| Crystal | Space group | Case | Method | Remark | Work function [eV] |
|---|---|---|---|---|---|
| Fe2Co | Fmmm | (001) surface, 11.9 Å film | LDA | - | 4.57 |
| orthorhombic Ag₅Au₆Cu (0 0 1) surface | Immm, #71 | 18.2 Å thick film | SG4 | - | 4.61 |
| rhombohedral Co₆Nb₄Ta₃ (101̄1) surface | R3̄m, #166 | 8.4 Å thick film | HISS | - | 4.17 |
| Co2Pt2NiAl | C2/m | (010) surface, 3.7 Å film | r2SCAN+rVV10 | - | 4.88 |
| tetragonal Hf₅NbRu₄ (1 1 0) surface | P4/mmm, #123 | 9.1 Å thick film | PBEsol | - | 4.35 |
| tetragonal Cu₄Pd₅ (1 1 0) surface | I4/mmm, #139 | 17.0 Å thick film | HSE06 | - | 4.94 |
| monoclinic IrPdSi₂ (0 1 0) surface | P2₁/m, #11 | 10.5 Å thick film | PBEsol | - | 4.80 |
| Ti3B3N | Cmcm | (001) surface, 4.5 Å film | HSE06 | - | 3.76 |
| PtAl | - | (110) film, about 9 Å thick, with Ga for the outermost Al | PBEsol | - | 4.76 |
| orthorhombic AuBaGa₂ (0 0 1) surface | Cmcm, #63 | 7.2 Å thick film | PBEsol | - | 3.00 |
| Al5P2AsSb2 | R3m | (11-20) surface, 6.1 Å film | PBEsol | - | 5.08 |
| tetragonal AgRh₂Sn₂ (1 0 0) surface | P4/mbm, #127 | 11.3 Å thick film | PBEsol | - | 4.54 |
| monoclinic Fe₅Ga (1 0 0) surface | C2/m, #12 | 3.4 Å thick film | PBEsol | - | 4.08 |
| V7Mo2 | C2/m | (100) surface, 4.5 Å film | HISS | - | 3.59 |
| hexagonal Pd₂Sn₃Y₃ (101̄0) surface | P6̄2m, #189 | 6.5 Å thick film | vdW-DF2 | - | 4.09 |
| Cr5Mn | - | (100) film, about 13 Å thick ({100} on the underlying cubic axes), with Fe for the outermost Cr | PBEsol | doubtful | 4.28 |